Simulation summary

| compound | space group | theory | result |
|---|---|---|---|
| monoclinic C6H9N3O2 | P2_1, #4 | r²SCAN+rVV10 | electron effective mass for density of states calculations 4.5 m₀; N_C (300 K) 2.4e+20 per cm³; CB1–CB2 separation 0.01 eV; hole effective mass 3.7 m₀; density of states effective mass of holes 4.2 m₀; effective valence band density of states (300 K) 2.2e+20 per cm³ |
| RbHgMnCl5 | C2/c | r²SCAN+U+rVV10 | electron effective mass for density of states calculations 0.73 m₀; N_C (300 K) 1.6e+19 per cm³; splitting between the lowest CB and the next like-spin CB 0.31 eV; hole effective mass 3.1 m₀; density of states effective mass of holes 3.7 m₀; effective valence band density of states (300 K) 1.8e+20 per cm³ |
| monoclinic C8H10CdCl2N4 | Pc, #7 | r²SCAN+rVV10 | electron effective mass for density of states calculations 4.2 m₀; N_C (300 K) 2.2e+20 per cm³; CB1–CB2 separation 0.00 eV; hole effective mass 4.7 m₀; density of states effective mass of holes 6.7 m₀; effective valence band density of states (300 K) 4.3e+20 per cm³ |
| Bi2TiO5 | C2/c | r2SCAN meta-GGA | electron effective mass for density of states calculations 2.6 m₀; N_C (300 K) 1.1e+20 per cm³; CB1–CB2 separation 0.00 eV; hole effective mass 5.4 m₀; density of states effective mass of holes 7.5 m₀; effective valence band density of states (300 K) 5.2e+20 per cm³ |
| monoclinic KCo2Se3 | P2_1/m, #11 | r2SCAN meta-GGA | electron effective mass for density of states calculations 8.0 m₀; N_C (300 K) 5.6e+20 per cm³; splitting between the lowest CB and the next like-spin CB 0.00 eV; hole effective mass 2.0 m₀; density of states effective mass of holes 3.4 m₀; effective valence band density of states (300 K) 1.6e+20 per cm³ |
| monoclinic Cs2YNpS4 | P2/m, #10 | r²SCAN+rVV10 | electron effective mass for density of states calculations 0.93 m₀; N_C (300 K) 2.3e+19 per cm³; splitting between the lowest CB and the next like-spin CB 0.02 eV; hole effective mass 3.4 m₀; density of states effective mass of holes 4.1 m₀; effective valence band density of states (300 K) 2.1e+20 per cm³ |
| monoclinic Li2MnHfS4 | P2/m, #10 | r2SCAN meta-GGA | electron effective mass for density of states calculations 1.1 m₀; N_C (300 K) 2.8e+19 per cm³; splitting between the lowest CB and the next like-spin CB 0.58 eV; hole effective mass 0.97 m₀; density of states effective mass of holes 1.8 m₀; effective valence band density of states (300 K) 6.3e+19 per cm³ |
| C4H10N8O6Sr | P-1 | r²SCAN+rVV10 | electron effective mass for density of states calculations 11 m₀; N_C (300 K) 8.8e+20 per cm³; CB1–CB2 separation 0.08 eV; hole effective mass 16 m₀; density of states effective mass of holes 9.9 m₀; effective valence band density of states (300 K) 7.8e+20 per cm³ |